{"compound": "Ni2RhSi6", "space_group": "Immm, no. 71", "method": "GGA-PBEsol", "bulk modulus [GPa]": 170}
{"compound": "IrSnAs", "space_group": "Pmn21, no. 31", "method": "r2SCAN+rVV10", "bulk modulus [GPa]": 148}
{"compound": "Sr2Nb2O7", "space_group": "Cmc21", "method": "r²SCAN", "bulk modulus [GPa]": 110}
{"compound": "vanadium monosulfide", "space_group": "Pmmn, no. 59", "method": "r2SCAN+rVV10", "bulk modulus [GPa]": 95}